Calculated properties

Within DFT (r2SCAN), Zr₃N₂ in R-3m is found to have a min. optical phonon freq. at Γ (imag. as negative) of 101.1 cm⁻¹. Within DFT (r2SCAN), BaCaAuAg in F-43m is found to have a formation energy per atom of -0.46 eV/atom. Within hybrid DFT (HSE06), ordered Y₃Al₀.₅Ga₀.₅N in Fm-3m (remark: without LO-TO splitting) is found to have a top zone-centre optical mode of 440 cm⁻¹. Within SG4, NaAg₃Br₃I in P4/mmm is found to have a cell volume per atom of 24.6 Å³/atom. Within MACE-MPA-0 (machine-learned potential), Ag₂AuTlTiSe₄ in P-42m is found to have a cell volume per atom of 29.5 Å³/atom. Within SG4, Nb₆Mo₂WPt₃ in Immm (remark: doubtful: the cell and its end members may not have kept one structure) is found to have an alloy formation enthalpy from the Fm-3m parent compounds Nb₂MoPt and Nb₂WPt of -1.493 meV atom⁻¹. Within PBEsol+DMFT, RbTl₂NbSe₄ in I-42m is found to have a highest long-lived on-site d-electron moment in the paramagnetic (PM) phase of 0.055 Bohr magnetons and a maximum short-time (τ = 0) d-shell moment of 1.674 Bohr magnetons. Within hybrid DFT (HSE06), Rb₂KIrCl₆ in I4/m is found to have a formation energy per atom of -1.55 eV/atom. Within SevenNet-0 (machine-learned potential), SrNiCu2 in R-3m is found to have a shear modulus (VRH average) of 24.76 GPa, a Young's modulus (Voigt–Reuss–Hill average) of 65.30 GPa, an elastic tensor component C11 of 148.3 GPa, an elastic tensor component C12 of 69.53 GPa, an elastic tensor component C13 of 16.26 GPa and an elastic tensor component C33 of 83.08 GPa. WGe₂ in I4/mmm ([110] axis strained uniaxially by +1%) was studied in hybrid DFT (HSE06), where its cell volume per atom equals 15.0 Å³/atom. Sr₂CdBi₂ in Cmc2₁ (in the Sr₂MgBi₂ lattice) was studied in r²SCAN0, where its theoretical min. direct gap equals 1.236 eV. Pd₂Pt₂Al in C2/m was studied in hybrid DFT (HSE06), where its min. optical phonon freq. at Γ (imag. as negative) equals 91.34 cm⁻¹. RbLiZnO₂ in I-4m2 was studied in DFT (r2SCAN), where its theoretical energy band gap equals 2.86 eV. VZn₃ in Cmcm was studied in r²SCAN+D3(BJ)-ATM, where its formation energy per atom equals 0.01 eV/atom. TiIrRuCu in Pmmm was studied in DFT (PBEsol), where its min. optical phonon freq. at Γ (imag. as negative) equals 134.4 cm⁻¹, its electron-phonon interaction constant lambda equals 0.413 and its electronic MFP λe (T = 300 K) equals 4.517 nm. Within PET-OMAD-S+D3(BJ) (machine-learned potential), LaTeO in I4/mmm (remark: without LO-TO splitting) is found to have a top zone-centre optical mode of 385 cm⁻¹. Within DFT (PBEsol), CsKO₂Cl in Cm is found to have a maximum zone-centre vibrational frequency of the computational cell of 1185 cm⁻¹. Au₂B in P6₃/mmc was studied in DFT (r2SCAN), where its min. optical phonon freq. at Γ (imag. as negative) equals 34.08 cm⁻¹. Within TASK, Sr₃BN₃ in P4/mmm is found to have a conduction-band effective mass of 0.40 m_0. La2LuAlS6 in R3 was studied in DD-RSH-CAM, where its theoretical min. direct gap equals 3.648 eV. CaIrRhO₆ in P312 (in the BaIrRhO₆ lattice) was studied in hybrid DFT (HSE06), where its magnetization M equals 0.44 μ_B/atom. Within hybrid DFT (HSE06), HgBe₃S₃Se in R3m is found to have a theoretical energy band gap of 2.23 eV. MgP₃ in R-3m was studied in hybrid DFT (HSE06) (remark: doubtful: it includes the strain energy of another functional's geometry), where its formation energy per atom equals -0.18 eV/atom. Within DFT (r2SCAN), MgNb₂Ni₃ in P4/mmm (under biaxial strain of +1.6% in the (001) plane) is found to have a DOS near EF (about ±0.2 eV) of 0.765 states/eV per atom, a strain-induced change in total energy of 5.157 meV atom⁻¹ and an average of the two in-plane principal stresses (tension taken as positive) of 3.353 GPa. Within DFT (PBEsol), Ca₃BAsO₃ in P6₃/mmc is found to have a formation energy per atom of -2.44 eV/atom. CoTaO₃ in R-3 was studied in DFT (r2SCAN) (remark: without LO-TO splitting), where its top zone-centre optical mode equals 651 cm⁻¹. Mg₂CdHgZn₂Te₆ in P2 was studied in DFT (r2SCAN), where its harmonic mean of the directional hole effective masses equals 0.390 m_0, its maximum zone-centre vibrational frequency of the computational cell equals 264.3 cm⁻¹ and its alloy formation enthalpy from the P2 parent compounds MgCdZnTe₃ and MgHgZnTe₃ equals -0.018 meV atom⁻¹. Within r²SCAN+rVV10, InAl3As2Sb2 in R3m (remark: doubtful: it includes the strain energy of another functional's geometry) is found to have a formation energy per atom of -0.34 eV/atom. Ti2Ta in Cmcm was studied in DFT (PBEsol), where its DOS near EF (about ±0.2 eV) equals 1.279 states/eV per atom. Within DFT (PBEsol), V3S3SeTe2 in Cm (on the lattice of Mo3S3SeTe2) is found to have a magnetization M of 0.25 μ_B/atom. Within DFT (r2SCAN), Pb₃Sn₂S₅ in Immm is found to have a cell volume per atom of 25.8 Å³/atom. Within DFT (r2SCAN), MgPtZnIn in F-43m is found to have a DOS near EF (about ±0.2 eV) of 0.274 states/eV per atom, a mean carrier speed at the Fermi energy of 11.68 10⁵ m/s, a direction-averaged Drude plasma frequency of 7.557 eV and a product of resistivity and electron mean free path, averaged over directions of 10.17 10⁻¹⁶ Ω m².